formula & theory & remark & result \\
\hline
HfIr$_{3}$(110) on top of antimony(0001), lattice match 2 & r²SCAN+rVV10 & - & work of separation W$_{sep}$ 3.15 J/m^2; closest atomic contact across the interface 2.66 Å; work function of the film minus that of the substrate 0.508 eV \\
Pt$_{3}$Sc on an a-Al$_{2}$O$_{3}$ substrate & r2SCAN meta-GGA & a learned potential made the glass; this method failed a lab check: effective work function on HfO₂ & effective workfunction Φ$_{eff}$ 4.64 eV \\
silver(111) contact to 1L bismuth oxybromide & r²SCAN+rVV10 & - & unrelaxed work of separation W$_{sep}$ 0.407 J/m^2; monolayer–substrate separation 2.97 Å; contact work function 4.57 eV; VL shift on addition of the two-dimensional layer -0.192 eV \\
titanium trisulfide (001) on top of cubic hafnium oxide (110) & r²SCAN+rVV10 & - & work of separation W$_{sep}$ 0.659 J/m^2; closest atomic contact across the interface 2.87 Å; interface dipole barrier -0.606 eV \\